With RPBE//rev-vdW-DF2, we obtain for the reaction Si3H8* → SiH3SiH2* + SiH3* on Si-terminated PtSi(011) (axes b < a < c) precovered with 15.8 Si per nm² (1.58 nm² surface supercell) (remark: the surface itself rearranges; the layer rearranges into a lower form than its reference; the search may have missed a lower arrangement of the layer) an activation barrier for the back reaction starting from separately adsorbed products of 2.45 eV. Calculations on the reaction Si2H6* → 2 SiH3* on Co/Si-terminated CoSi(100) precovered with 3.2 Me-amd per nm² (1.56 nm² cell, Me-amd: N,N'-dimethylacetamidinate) with RPBE//rev-vdW-DF2 (remark: the layer has a lower arrangement that the search missed; the saddle has no imaginary mode on a rigid slab) yield an activation barrier for the back reaction starting from separately adsorbed products of 1.16 eV and a transition-state level on the energy profile, with the gas-phase reactant as zero of 1.42 eV. With rev-vdW-DF2, we obtain for AlH(CH3)2* → AlH(CH3)* + CH3* on Al3Ta(110) with Al termination and a CH3O precoverage of 8.6 per nm² (1.4 nm² surface supercell) (remark: this method missed its lab check on clean surfaces' barriers; the surface itself rearranges; the layer rearranges into a lower form than its reference; an adsorbed state may be short-lived; the layer rearranges into a higher form than its reference, and a lower one may exist; the layer has a lower arrangement that the search missed; only an estimate, as no saddle converged) an activation barrier for the back reaction starting from separately adsorbed products of 1.08 eV. With optB88-vdW//rev-vdW-DF2, we obtain for the reaction SiH3Cl* → SiH2Cl* + H* on Ni/Si-terminated NiSi(111) precovered with 8.6 CO per nm² (1.16 nm² cell) (remark: the same calculation in rev-vdW-DF2 missed its lab check on clean surfaces' barriers; the surface itself rearranges; the layer rearranges into a higher form than its reference, and a lower one may exist) an activation barrier for the back reaction starting from separately adsorbed products of 1.37 eV. Calculations on the reaction Al(CH3)3* → Al(CH3)2* + CH3* on Al/Ni-terminated NiAl(110) precovered with 3.0 (EtCp) per nm² (1.64 nm² surface supercell) with RPBE//rev-vdW-DF2 (remark: the saddle has no imaginary mode on a rigid slab; the layer rearranges into a higher form than its reference, and a lower one may exist) yield an activation barrier for the back reaction starting from separately adsorbed products of 0.51 eV. Calculations on the surface step H2O* + F* → HF* + OH* on an Ir(211) slab carrying 12.8 preadsorbed F atoms per nm² (1.09 nm² surface supercell) with rev-vdW-DF2 (remark: this method missed its lab check on clean surfaces' barriers; the layer rearranges into a higher form than its reference, and a lower one may exist; an adsorbed state may be short-lived) yield an activation barrier for the back reaction starting from separately adsorbed products of 0.03 eV. With r2SCAN+rVV10//rev-vdW-DF2, we obtain for the reaction SiH4* → SiH3* + H* on Si-terminated IrSi(011) (axes b < a < c) precovered with 4.4 PF3 per nm² (1.57 nm² cell) (remark: the same calculation in rev-vdW-DF2 missed its lab check on clean surfaces' barriers; an adsorbed state may be short-lived; the saddle is mainly another motion than the bond's breaking) an activation barrier for the back reaction starting from separately adsorbed products of 1.05 eV. Calculations on the surface reaction TaF5(a) → TaF4(a) + F(a) on the Si termination of TaSi2(10-12) in the presence of 15.7 preadsorbed Si atoms per nm² (1.53 nm² surface supercell) with r2SCAN+rVV10//rev-vdW-DF2 (remark: the same calculation in rev-vdW-DF2 missed its lab check on clean surfaces' barriers; the surface itself rearranges; the layer rearranges into a lower form than its reference; the layer has a lower arrangement that the search missed; the layer is metastable) yield an activation barrier for the back reaction starting from separately adsorbed products of 0.08 eV. Calculations on the dissociation of adsorbed SiH3CH3 into adsorbed SiH2CH3 and H on Br-covered, Si-terminated tetragonal MoSi2(112) (6.5 Br nm⁻²) (1.24 nm² surface supercell) with rev-vdW-DF2 (remark: this method missed its lab check on clean surfaces' barriers; the surface itself rearranges; the layer rearranges into a higher form than its reference, and a lower one may exist; the layer has a lower arrangement that the search missed) yield an activation barrier for the back reaction starting from separately adsorbed products of 1.21 eV. Calculations on HF(ads) → F(ads) + H(ads) on Al3Ti(110) (Al termination) with 15.0 F nm⁻² preadsorbed (1.4 nm² surface supercell) with RPBE//rev-vdW-DF2 (remark: the surface itself rearranges; the layer rearranges into a higher form than its reference, and a lower one may exist; an adsorbed state may be short-lived; the layer has a lower arrangement that the search missed; the barrier may be too high, as the path starts above the reactants' lowest state; counts from the reactant's rearranged layer; the top may be too high, as its layer is in a higher form than the reactant's; may include a further rebuilding of the surface; a lower path, on which other bonds change too, may exist; the saddle is mainly another motion than the bond's breaking) yield an activation barrier for the back reaction starting from separately adsorbed products of 3.13 eV. With RPBE//rev-vdW-DF2, we obtain for the reaction Si3H8* → SiH3SiHSiH3* + H* on Si-terminated tetragonal WSi2(112) precovered with 4.8 CH3 per nm² (1.24 nm² cell) (remark: the layer rearranges into a higher form than its reference, and a lower one may exist; the barrier may be too high, as the path starts above the reactants' lowest state; the surface itself rearranges) an activation barrier for the back reaction starting from separately adsorbed products of 1.26 eV. With optB88-vdW//rev-vdW-DF2, we obtain for the reaction CH3CH2OH* → CH3CHOH* + H* on Ru(0001) precovered with 9.8 CO per nm² (1.02 nm² cell) (remark: the same calculation in rev-vdW-DF2 missed its lab check on clean surfaces' barriers; includes a transfer of charge that depends on the cell, and is probably overstated; the barrier may be too high, as the path starts above the reactants' lowest state) an activation barrier for the back reaction starting from separately adsorbed products of 1.18 eV.